First-principles data

With PET-OMat-S+D3(BJ) (machine-learned potential), we obtain for Be2Al2Si2P3N3 [P1] a polycrystalline transverse sound velocity of 5.229 km/s and an elastic Debye temperature θ$_{D}$ of 746.5 K.
Calculations on Sr$_{2}$PdO$_{4}$ [No. 65] with GGA-PBEsol yield a polycrystalline transverse sound velocity of 3.052 km/s and an elastic Debye temperature θ$_{D}$ of 398.9 K.
With rVV10, we obtain for AgBO$_{2}$ [No. 15] a polycrystalline transverse sound velocity of 2.248 km/s and an elastic Debye temperature θ$_{D}$ of 324.6 K.
Calculations on Y$_{2}$Co$_{2}$SiGe [No. 74] with HSE06 yield a polycrystalline transverse sound velocity of 3.311 km/s and an elastic Debye temperature θ$_{D}$ of 418.0 K.
With PET-OMat-S (machine-learned potential), we obtain for Sc2SnSeS3 [Cm] a polycrystalline transverse sound velocity of 2.562 km/s and an elastic Debye temperature θ$_{D}$ of 291.1 K.
Calculations on InGa$_{2}$Al$_{2}$As$_{5}$ [No. 119] with GGA-PBEsol yield a polycrystalline transverse sound velocity of 2.803 km/s and an elastic Debye temperature θ$_{D}$ of 322.6 K.
With GGA-PBEsol, we obtain for Cd$_{2}$Zn$_{2}$Se$_{3}$Te [No. 5] a polycrystalline transverse sound velocity of 1.893 km/s and an elastic Debye temperature θ$_{D}$ of 212.4 K.
With PET-MAD-S 1.6 (machine-learned potential), we obtain for LaScV$_{2}$O$_{8}$ [No. 119] a polycrystalline transverse sound velocity of 3.156 km/s and an elastic Debye temperature θ$_{D}$ of 443.5 K.
Calculations on Al6PAs2Sb3 [P3m1] with GGA-PBEsol yield a polycrystalline transverse sound velocity of 2.958 km/s and an elastic Debye temperature θ$_{D}$ of 333.2 K.
Calculations on CoCu$_{8}$ [No. 139] with GGA-PBEsol yield a polycrystalline transverse sound velocity of 2.600 km/s and an elastic Debye temperature θ$_{D}$ of 388.2 K.
With GGA-PBEsol, we obtain for NiPd3In8 [Pm-3m] a polycrystalline transverse sound velocity of 1.928 km/s and an elastic Debye temperature θ$_{D}$ of 234.3 K.
With GGA-PBEsol, we obtain for Mg2Ag4Si2SeS7 [Pm] a polycrystalline transverse sound velocity of 2.034 km/s and an elastic Debye temperature θ$_{D}$ of 246.1 K.
Calculations on InGaAl6N8 [No. 156] with GGA-PBEsol yield a polycrystalline transverse sound velocity of 4.893 km/s and an elastic Debye temperature θ$_{D}$ of 725.5 K.
With Stillinger-Weber (force field), we obtain for Cd$_{2}$HgSeTeS [No. 5] a polycrystalline transverse sound velocity of 1.971 km/s and an elastic Debye temperature θ$_{D}$ of 213.9 K.
Calculations on MgHg$_{3}$RhNi [No. 12] with PET-OMat-S (machine-learned potential) yield a polycrystalline transverse sound velocity of 1.893 km/s and an elastic Debye temperature θ$_{D}$ of 229.2 K.
Calculations on ordered BaSe$_{0.25}$Te$_{0.75}$ [No. 65] with GGA-PBEsol yield a polycrystalline transverse sound velocity of 1.900 km/s and an elastic Debye temperature θ$_{D}$ of 183.8 K.
With GGA-PBEsol, we obtain for BaCuSn2Ge [I4mm] a polycrystalline transverse sound velocity of 2.179 km/s and an elastic Debye temperature θ$_{D}$ of 250.3 K.
With PET-OMat-S (machine-learned potential), we obtain for Y4Ga3Si [Cm] a polycrystalline transverse sound velocity of 2.974 km/s and an elastic Debye temperature θ$_{D}$ of 342.4 K.
Calculations on Mn$_{2}$FeCoNi$_{8}$ [No. 69] with MEAM (force field) (remark: not the ground state) yield a polycrystalline transverse sound velocity of 2.971 km/s and an elastic Debye temperature θ$_{D}$ of 441.3 K.
With r²SCAN, we obtain for GaAl$_{2}$Sb$_{3}$ [No. 21] a polycrystalline transverse sound velocity of 2.674 km/s and an elastic Debye temperature θ$_{D}$ of 286.5 K.
With PET-OMAD-S (machine-learned potential), we obtain for BaCa3ZnAg [Imm2] a polycrystalline transverse sound velocity of 1.921 km/s and an elastic Debye temperature θ$_{D}$ of 200.2 K.
Calculations on K$_{3}$RbMg$_{4}$Bi$_{4}$ [No. 107] with PET-MAD-S 1.6 (machine-learned potential) yield a polycrystalline transverse sound velocity of 1.748 km/s and an elastic Debye temperature θ$_{D}$ of 177.7 K.
Calculations on Cd4MgBeSe5Te [Cm] with GGA-PBEsol yield a polycrystalline transverse sound velocity of 1.785 km/s and an elastic Debye temperature θ$_{D}$ of 200.0 K.
Calculations on RhCuAl$_{2}$ [No. 123] with HSE06 yield a polycrystalline transverse sound velocity of 3.013 km/s and an elastic Debye temperature θ$_{D}$ of 426.1 K.